Within r²SCAN+rVV10, Ir(111) on top of trigonal SiO2(01-11), lattice match 2 (remark: this method failed a lab check: work of separation) is found to have a work of separation of 1.31 J/m².

Pb(100) on top of Nb5Ge3(110) was studied in r²SCAN+rVV10, where its work of separation equals 2.24 J/m², its shortest distance across equals 2.94 Å and its contact potential equals -0.103 eV.